| formula | symmetry | case | theory | WF [eV] |
|---|---|---|---|---|
| Ti2Pt | I4/mmm | (100) surface, 6.3 Å film | DFT-PBEsol | 3.7 |
| Ir<sub>3</sub>Cu<sub>4</sub>Al<sub>3</sub> | P2/m | (1 0 0) surface, 16.9 Å thick layer | vdW-DF-C09 | 4.5 |
| γ-SrRh<sub>2</sub>As<sub>2</sub> | - | (1 0 1) surface, 19.1 Å thick layer | DFT-PBEsol | 4.3 |
| Sr<sub>2</sub>Pt<sub>4</sub>Si<sub>3</sub> | I-4m2 | (1 0 0) surface, 6.2 Å thick layer | r²SCAN+D3(BJ)-ATM | 3.8 |
| RhSbS<sub>3</sub> | - | Ni<sub>Rh</sub> in a sheet, substituted fraction x = 1/8 | DFT (LDA) | 5.2 |
| LaPtPdIn | R3m | (11-20) surface, 9.2 Å thick layer | r²SCAN+SOC | 3.9 |
| YNiGe<sub>2</sub> | Cmcm | (1 0 0) surface, 4.0 Å thick layer | HSE03 | 4.0 |
| CsMoTeO6 | P312 | (11-20) surface, 5.4 Å film | DFT (r2SCAN) | 4.9 |
| V<sub>2</sub>Mo<sub>2</sub>Al<sub>3</sub> | R-3m | (0001) surface, 18.4 Å thick layer | hybrid DFT (HSE06) | 4.3 |
| HfTaSi<sub>2</sub>C<sub>4</sub> | P3m1 | (11-20) surface, 4.9 Å thick layer | rMS-RPBEl | 3.6 |
| Ba<sub>3</sub>RuN<sub>3</sub> | P6<sub>3</sub>/m | (0001) surface, 8.2 Å thick layer | DFT-PBEsol | 2.5 |
| AuSn<sub>2</sub>Sb | R-3m | (11-20) surface, 8.4 Å thick layer | r²SCAN+SOC | 4.5 |